At the r2SCAN+rVV10//rev-vdW-DF2 level, Al(C₂H₅)₃ adsorption on Al-terminated θ-phase CuAl₂(001) bearing 1.1 preadsorbed 1,1,1,5,5,5-hexafluoroacetylacetonate ligands per nm² (1.83 nm² cell, hfac: hexafluoroacetylacetonate) (remark: the same calculation in rev-vdW-DF2 missed its lab check on clean surfaces; the surface itself rearranges; the clean surface's cell may differ in width) shows a shift in adsorption energy vs. the clean surface (positive if weaker) of -0.08 eV.
According to PBEsol, the band of the antisymmetric Mo-C stretch of C bonded to three Mo and O (mixed with the skeletal bend at C bonded to three Mo and O; one mode per cell) at the reacting site after the step Ru(dmbd)(CO)3 → Ru(dmbd)(CO)2* + CO* (dmbd = 2,3-dimethylbutadiene) on pristine Mo(110) (cell area 1.1 nm²) (remark: the product may have lower forms) has an average length of the stretching bonds of 2.304 Å.
At the DD-r2SCAN level, the Hᵢ-N_{O} complex in theta-aluminum(III) oxide (lowest formation energy configuration for each q) (remark: the pair may not be bound; not checked against measurements) shows a relaxation volume (charge state -2, electron reservoir at the VBM) of 9.7 Å^3, a relaxation volume ΔV_rel of the -2 charge state, Fermi energy at the conduction band edge of -4.8 Å^3, a ∂E^f/∂ε_biax, (001) plane, tensile ε > 0, q = -2, EF = VBM of -160 meV/% and a strain derivative of the defect formation energy under uniaxial tension along [100], charge state -2, Fermi level at the VBM of -63 meV/%.
According to RPBE//rev-vdW-DF2, SiHI₂ adsorbed on an IrSi(011) slab (axes b < a < c), Si-terminated and precovered with 5.1 F per nm² (surface cell area 1.57 nm²) (remark: the same calculation in rev-vdW-DF2 missed its lab check on clean surfaces; an adsorbed state may be short-lived) has a shift in adsorption energy vs. the clean surface (positive if weaker) of 0.70 eV.
According to r2SCAN, Sc on Al's site next to a vacancy of Al in wurtzite AlN [P63mc] (in its lowest form at each charge) (remark: not checked against measurements) has a minimum eigenvalue of the elastic dipole tensor P(q = -1), electron chemical potential at the VBM (positive for a defect that expands the host) of -1.9 eV, a second-largest principal value of the elastic dipole tensor Pij at q = -1 with the Fermi level at the valence band edge (positive sign for expansion) of 20.2 eV and a highest principal component of the elastic dipole tensor, P_max (charge state -1, Fermi level at the valence band maximum, positive for expansion of the host) of 21.8 eV.
At the rev-vdW-DF2 level, the band of the symmetric C-H stretch of CH3 bonded to C (2 modes per cell) at the reacting site after the step ZnEt2 → ZnEt* + Et* on pristine Ru(0001) (cell area 1.0 nm²) (remark: such values missed their lab check in r2SCAN+rVV10; the product may have lower forms) shows an intensity-weighted band center in the harmonic approximation of 2905 cm⁻¹.
According to optB88-vdW//rev-vdW-DF2, the reaction SiH4* + F* → SiH3* + HF* on Ru/Si-terminated CsCl-type RuSi(110) precovered with 12.3 F per nm² (surface cell area 0.97 nm²) (remark: the same calculation in rev-vdW-DF2 missed its lab check on clean surfaces' barriers; the layer has a lower arrangement that the search missed; the surface itself rearranges; the layer rearranges into a lower form than its reference; may include a further rebuilding of the surface; it binds differently on the clean surface) has a difference in gas-referenced transition-state energy between the covered and clean surfaces (covered − clean) of 1.99 eV.
According to r2SCAN-D4//ωB97X-D3(BJ), the gas-phase ion-pair formation e⁻ + CrCp(NH2) → CrCp⁺ + NH2⁻ + e⁻ (remark: not checked against measurements) has a thermochemical threshold at 0 K of 9.48 eV.
According to HSE06, the Zn_{Ga}-Mg_{Ga} complex in β-gallium sesquioxide (charge -1, spin 1/2, on the Ga site with 4 O at a mean 1.84 Å and the Ga site with 6 O at a mean 2.00 Å, about C1 symmetry, nucleus: O with 1 Ga at 1.88 Å, 1 Zn at 1.99 Å and 1 Mg at 2.07 Å, with the most spin) has an oxygen-17 hyperfine interaction tensor eigenvalue closest to zero of 63.8 MHz, an intermediate-magnitude principal value of the ¹⁷O hyperfine tensor of 65.1 MHz, a ¹⁷O A-tensor eigenvalue of largest magnitude of -305 MHz and a core correction A1c to the ¹⁷O Fermi-contact hyperfine coupling of 105 MHz.
According to HSE06-D3(BJ)//r2SCAN+rVV10, the reaction O-H* + O-La(OH)2* → (O)2La(OH)* + H2O (condensation; following O-H* + LaCp3 → O-La(C5H5)2* + CpH and then O-La(C5H5)2* + H2O → O-La(C5H5)(OH)* + CpH and then O-La(C5H5)(OH)* + H2O → O-La(OH)2* + CpH; the grafted La is bonded to one O and two OH of the surface) on La₂O₃ (0001) (hexagonal, hydroxylated, 10.0 OH/nm²) (1.20 nm² surface cell) (remark: not checked against measurements) has a net reaction energy to the desorbed, separated products of 1.61 eV, an E_rxn to the isolated products, best site sampled of 1.39 eV, a ΔE(ads. products), pre-desorption reaction energy of 0.65 eV and a desorption energy of the gaseous product of 0.96 eV.
At the r2SCAN-D4//ωB97X-D3(BJ) level, the bimolecular oxidative-addition reaction between Mo(CH₂CHCHCH₂)₂(g) and Si₂H₆(g) producing Mo(CH₂CHCHCH₂)₂(SiH₃)₂(g) (remark: the same calculation in ωB97M-V missed its lab check on transition metals' reaction enthalpies; a species has a lower, rearranged form; the bond is only partly broken in the product) shows a ΔHr(T = 298 K) of -134.3 kJ/mol.
According to r2SCAN+rVV10, initially bare m-ZrO₂(1̄11) after adsorption of 3.0 HCl/nm² (1.33 nm² surface cell) (remark: a rebuilt layer, which a real surface needn't reach) has a back bonds broken per computational cell of 2.
According to r2SCAN, an O atom (bonded to 1 In, 1 Ga and 1 Zn; 3.04 Å from the defect) at an O vacancy holding one H (charge +1; as H on metal; the missing O was bonded to 1 In and 2 Ga; nearest metals Ga at 1.9 Å, In at 2.1 Å, Ga at 2.4 Å, Zn at 2.8 Å and In at 3.6 Å) in amorphous phase of In-Ga-Zn-O with 1:2:1 cation stoichiometry (remark: not checked against measurements; a learned potential made the glass; without the cell's charged background, about 0.2 eV higher per unit of positive charge; with the core hole its sign may differ) has an initial-state chemical shift of the O 1s binding energy from its mean in the defect-free film of 0.13 eV and a ΔEB(O 1s, initial state) with respect to the same site in the defect-free cell of 0.53 eV.
According to r2SCAN, Y on Ru's site in amorphous Ru50Ta50 (mean over sites) (remark: not checked against measurements; a learned potential made the glass; only 1 site gave a value; sites were chosen for an easy hop of the host's atom) has a binding energy of the solute–V_Ru pair at neighbouring sites (positive = bound) of 0.73 eV.
According to r2SCAN, interstitial indium diffusion in dititanium nitride [P4₂/mnm] has a m_In, lowest-energy state of 0 μ_B, a ΔV_rel (ground state) of 18.6 Å^3, a shortest In-Ti distance in the lowest-energy state of 2.41 Å and a shortest In-N distance in the lowest-energy state of 2.68 Å.
According to HSE06 + one-dimensional multiphonon theory, the C_{O} defect in o-hafnium(IV) oxide [Pca2₁] (on O bonded to 3 Hf at 2.10 Å on average, magnetization 1 μB per cell at charge +1 and 0 μB per cell at charge 0, not the lowest-energy form at charge +1) (remark: from an extrapolated curve; depends on where the coupling is taken; such values missed their lab check badly, and real capture can be far faster) has a direct nonradiative multiphonon hole capture cross section at T = 300 K, initial charge state 0 of 5.5e-23 cm², a direct nonradiative multiphonon hole capture cross section at T = 150 K, initial charge state 0 of 2.1e-24 cm², a direct nonradiative multiphonon hole capture cross section at T = 450 K, initial charge state 0 of 1.2e-21 cm², a hole capture coefficient Cp at 300 K by direct multiphonon capture, initial charge state 0 of 3.4e-16 cm³/s and a local Arrhenius activation energy of the cross-section for capturing a hole at charge 0, near 300 K of 0.17 eV.
According to transition-state theory on RPBE with r2SCAN+rVV10's prefactor, a lone Ge ad-atom on Pt(100) (remark: the same calculation in r2SCAN+rVV10 missed its lab check on barriers) has a hopping rate per path in the easiest direction at 25 °C of 0.0050 s⁻¹, a hopping rate per path in the easiest direction at 100 °C of 5.0 s⁻¹, a hopping rate per path in the easiest direction at 250 °C of 13000 s⁻¹ and a hopping rate per path in the easiest direction at 400 °C of 1e+06 s⁻¹.
According to r2SCAN, an O atom (bonded to 1 In and 2 Ga; 2.61 Å from the defect) at an O vacancy holding one H (charge -1; as H on metal; the missing O was bonded to 1 In, 2 Ga and 1 Zn; nearest metals Zn at 1.6 Å, Ga at 2.0 Å, Ga at 2.1 Å, In at 2.5 Å and Ga at 2.9 Å) in amorphous In-Ga-Zn oxide (In:Ga:Zn = 2:3:1) (remark: such values missed their lab check; a learned potential made the glass; it may ionize in a larger cell; metals trap two of the electrons, and in HSE06 such forms are almost never as stable as charge +1) has a C_Q(¹⁷O) of 5.34 MHz and a η (EFG) of 0.82.
At the ωB97M-V//ωB97X-D3(BJ) level, the reactant complex (RC) of the protolysis Sn(OH)₃Cl(g) + H₂O(g) → Sn(OH)₄(g) + HCl(g) (2S+1 = 1) (remark: not checked against measurements) shows a H_rel (298 K, separated reactants as zero) of -52.5 kJ/mol.
At the r2SCAN+rVV10 level, a neutral As atom on C's site in H-terminated diamond(001)-(2×1) (1.01 nm² surface cell) (remark: a carrier lies partly on the slab's underside; its electronic state is in doubt) shows a Bader charge of the As atom (in the third atomic layer (between the dimer rows)) of 1.62 e, a Bader charge of the As atom (in the third atomic layer (under a dimer row)) of 1.70 e, a Bader charge of the As atom (in the fourth atomic layer (between the dimer rows)) of 1.65 e, a Bader charge of the As atom (in the fourth atomic layer (under a dimer row)) of 1.75 e, a net atomic charge of As from Bader analysis, sixth layer of 1.71 e and a Bader charge of the As atom (in the ninth atomic layer) of 1.72 e.
According to transition-state theory on PBEsol, a lone Ta ad-atom on Ir(110) (remark: the same calculation in r2SCAN+rVV10 missed its lab check on barriers; the prefactor is assumed, and may be tenfold off) has a single-path rate of place exchange between adatom and surface atom at 25 °C of 0.0012 s⁻¹, a single-path rate of place exchange between adatom and surface atom at 100 °C of 1.3 s⁻¹, a single-path rate of place exchange between adatom and surface atom at 250 °C of 3800 s⁻¹ and a single-path rate of place exchange between adatom and surface atom at 400 °C of 310000 s⁻¹.
According to RPBE//rev-vdW-DF2, the reaction AlH3Cl* → AlH3* + Cl* on Al-terminated D023-ZrAl3(110) has an activation energy from the adsorbed reactant of 0.16 eV.
According to r2SCAN, wurtzite GaN with Sr on 25% of the cation sites and Ti on 25% of the cation sites (stress-free, one quasi-random Ga24Sr12Ti12N48 cell, single domain) (remark: not checked against measurements) has an elastic constant C11 of 207 GPa, an elastic constant C12 of 114 GPa, an elastic constant C13 of 95 GPa, an elastic constant C33 of 197 GPa and an elastic constant C44 of 58 GPa.
At the HSE06 (relaxed in HSE06) level, Cl interstitial in amorphous In-Zn-O (In:Zn = 1:5) (EF at the CBM, referenced to ½Cl₂) (remark: a learned potential made the glass; not checked against measurements) shows a standard deviation of the formation energy over sites, charge state -1 of 0.38 eV.